Simulation summary

one Cl atom replacing one O atom in amorphous In-Ga oxide (In:Ga atomic ratio 1:1), O site originally coordinated by Ga (1.83 Å) and two In (2.09 and 2.10 Å) / HSE06 (remark: a learned potential made the glass; not checked against measurements; one site in one model; includes a lasting rearrangement of the glass) / reaction energy of filling the O vacancy (negative if favourable) (from ½Cl2, charge 0 when empty and +1 when filled, Fermi level at the conduction band minimum) -2.45 eV / reaction energy of filling the O vacancy (negative if favourable) (from ½Cl2, charge +2 when empty and +1 when filled, Fermi level at the conduction band minimum) -1.83 eV
one F atom replacing one O atom in amorphous Ga-Zn oxide (Ga:Zn atomic ratio 5:1), on a threefold-coordinated O site with Ga neighbors at 1.84, 1.88 and 1.90 Å in the pristine host / HSE06 (relaxed in HSE06) (remark: a learned potential made the glass; not checked against measurements; one site in one model) / reaction energy of filling the O vacancy (negative if favourable) (from ½F2, charge 0 when empty and +1 when filled, Fermi level at the conduction band minimum) -3.90 eV / reaction energy of filling the O vacancy (negative if favourable) (from ½F2, charge +2 when empty and +1 when filled, Fermi level at the conduction band minimum) -5.40 eV
F_O defect in a-In-Ga-Zn-O with a cation ratio of In:Ga:Zn = 2:3:1, O site, original bond lengths Ga–O 1.91 Å, Zn–O 1.95 and 1.98 Å, In–O 2.20 Å / HISS (remark: a learned potential made the glass; not checked against measurements; one site in one model; a lower form of another sort isn't counted) / reaction energy of filling the O vacancy (negative if favourable) (from ½F2, charge 0 when empty and +1 when filled, Fermi level at the conduction band minimum) -3.80 eV / reaction energy of filling the O vacancy (negative if favourable) (from ½F2, charge +2 when empty and +1 when filled, Fermi level at the conduction band minimum) -5.93 eV
one F atom replacing one O atom in amorphous Ga-Zn oxide (Ga:Zn atomic ratio 1:2), averaged over 3 sites with 4 Zn around the substituted O / HSE06 (remark: a learned potential made the glass; not checked against measurements) / reaction energy of filling the O vacancy (negative if favourable) (from ½F2, charge 0 when empty and +1 when filled, Fermi level at the conduction band minimum) -4.29 eV / reaction energy of filling the O vacancy (negative if favourable) (from ½F2, charge +2 when empty and +1 when filled, Fermi level at the conduction band minimum) -5.01 eV
one N atom replacing one O atom in amorphous In-Ga oxide (In:Ga atomic ratio 1:5), on a threefold-coordinated O site with Ga neighbors at 1.84, 1.90 and 1.98 Å in the pristine host / r²SCAN (remark: a learned potential made the glass; not checked against measurements, and a related check on crystals missed; one site in one model; includes a lasting rearrangement of the glass) / reaction energy of filling the O vacancy (negative if favourable) (from ½N2, charge +2 when empty and -1 when filled, Fermi level at the conduction band minimum) 0.55 eV
one N atom replacing one O atom in amorphous Ga-Zn oxide (Ga:Zn atomic ratio 1:1), at an O position whose bonds measured 1.85 and 1.89 Å to Ga and 1.97 Å to Zn before the defect was introduced / HSE06 (relaxed in HSE06) (remark: a learned potential made the glass; not checked against measurements, and a related check on crystals missed; one site in one model; includes a lasting rearrangement of the glass) / reaction energy of filling the O vacancy (negative if favourable) (from ½N2, charge 0 when empty and -1 when filled, Fermi level at the conduction band minimum) -0.95 eV / reaction energy of filling the O vacancy (negative if favourable) (from ½N2, charge +2 when empty and -1 when filled, Fermi level at the conduction band minimum) -1.38 eV
N_O defect in a-In-Ga-Zn-O with a cation ratio of In:Ga:Zn = 4:1:1, on the site of a host O formerly bound to In (2.05 Å), In (2.18 Å), In (2.26 Å) and In (2.46 Å) / HISS (remark: a learned potential made the glass; not checked against measurements, and a related check on crystals missed; one site in one model) / reaction energy of filling the O vacancy (negative if favourable) (from ½N2, charge +2 when empty and -1 when filled, Fermi level at the conduction band minimum) 1.22 eV